First-principles data

[LAK on r2SCAN geometries] amorphous InGaZnO4 (cooled at 270 K/ps), O atom (bonded to 1 In, 2 Ga and 1 Zn; 2.77 Å from the defect) at an O vacancy holding one H (charge -1; as H on metal; the missing O was bonded to 1 In, 1 Ga and 2 Zn; nearest metals Zn at 1.7 Å, Zn at 1.8 Å, Ga at 1.8 Å, In at 2.6 Å and Zn at 3.3 Å) (remark: such values missed their lab check; a learned potential made the glass; it may ionize in a larger cell; metals trap two of the electrons, and in HSE06 such forms are almost never as stable as charge +1): quadrupole coupling C_Q of ¹⁷O = -3.04 MHz
[rev-vdW-DF2//r2SCAN+rVV10] surface-fluorinated α-Al2O3(0001), 10.2 F nm⁻², reaction Al(hfac)* + 2 F* → Al vacancy + AlF2(hfac)(g) at a top Al atom (originally bonded to 3 F and 3 O), 1.37 nm² cell of a rebuilt version of the surface (remark: not checked against measurements; the starting site has a lower form; the surface has many rebuilt forms, and lower ones may exist): desorption energy of the etch product = 4.12 eV
[ωB97M-V//ωB97X-D3(BJ)] gas-phase dissociation SiMe3(OAc)⁺ → SiMe2(OAc)⁺ + CH3 (remark: not checked against measurements): dissociation energy at 0 K = 0.22 eV
[RPBE//r2SCAN+rVV10] Si0.5Ge0.5(100)-(2×1), with one H on each dimer atom, etch step (*Si)2GeF2 + HF(g) + H2O(g) → (*Si)GeF3 + *SiH + H2O(g) (HF breaking the Ge-Si back bond, with H2O as the proton's relay; once the site has reacted with 1 HF), at a site where one Ge atom starts bonded to F at 1.74, F at 1.76, Si at 2.39, Si at 2.39 Å, 1.22 nm² cell (remark: not checked against measurements; one random arrangement of the alloy): co-adsorption energy of both molecules before reaction (negative if bound) = -0.27 eV, reaction energy (from the separated reactants to the separated products) = 0.42 eV, reaction energy (from the separated reactants to the separated products, at the best site found) = 0.10 eV, reaction energy (from the separated reactants to the adsorbed products, before desorption) = 0.41 eV
[LAK] tetragonal TaSiAs [P4/nmm], at the r2SCAN equilibrium geometry: product ρλ of resistivity and mean free path (constant mean free path, along a) = 29.1 ×10⁻¹⁶ Ω m², product ρλ of resistivity and mean free path (constant mean free path, along c) = 28.9 ×10⁻¹⁶ Ω m², product ρλ of resistivity and mean free path (constant mean free path, from the conductivity's mean over directions) = 29.1 ×10⁻¹⁶ Ω m²
[RPBE on rescaled r2SCAN geometries] tetragonal TiAl [P4/mmm], unsupported 0.69-nm-thick nanosheet with (111) faces, made, slab of 3 atomic layers, Miller indices based on the 4-atom cell (remark: functionals differ widely on its moments): density of states at the Fermi level = 0.952 states/(eV atom)
[optB88-vdW//rev-vdW-DF2] H2O* → OH* + H* on EtCp-precovered Ru(0001) (1.9 EtCp/nm²), lateral cell area: 1.59 nm² (remark: the same calculation in rev-vdW-DF2 missed its lab check on clean surfaces' barriers; the clean surface's cell may differ in width): energy of the transition state less that on the clean surface, both relative to the gas = -0.10 eV
[r2SCAN meta-GGA] cubic ZrN [Fm-3m], freestanding NW (wire axis ∥ [100], D = 0.78 nm), 18 atoms per unit cell, composition Zr9N9: density of states at the Fermi level = 0.361 states/(eV atom)